DFT results

Within DFT-PBEsol, Al3Co2Rh in P4/mmm, No. 123 is found to have a net magnetic moment μ of 0.0 Bohr magnetons per atom. Substitutional niobium on the titanium site (14-fold site) in SnTi2 in P63/mmc, No. 194 (1 out of 24) was studied in PET-OMat-S (machine-learned potential), where its substitutional energy equals 0.1 eV. RhCaF6 in R-3, No. 148 was studied in M08-HX, where its calculated ε(lowest unoccupied) − ε(highest occupied) equals 6.427 eV and its highest spin magnetic moment among all atomic sites equals 0.878 μ_B. VZrHf2N4 in R3m, No. 160 was studied in MS0, where its density of states N(E) averaged over approximately EF ± 0.4 eV equals 0.467 states/eV per atom. Within DFT (r2SCAN), substitutional antimony on the nickel site (site 1 of 2) in NiCsF3 in R3m, No. 160 (1 out of 6) is found to have a lattice parameter along the a axis of 6.178 Å, a cell length c of 24.11 Å, a mean dopant–neighbour distance over the 6 closest atoms of 2.207 Å and a relative change in mean atomic volume of 9.581 %. Within MGGAC, the Cr2WTa (110) surface in Fm-3m, No. 225 (4.3 Å thick film) is found to have an electron work function of 4.6 eV. Within DFT-PBEsol, the (101) surface of Ni8P in I4/mmm (9.4 Å film) is found to have an electron work function of 4.9 eV. Within DFT-PBEsol, Ag5ZrSc4 in P4/mmm, No. 123 is found to have an enthalpy of formation of -0.2 eV/atom.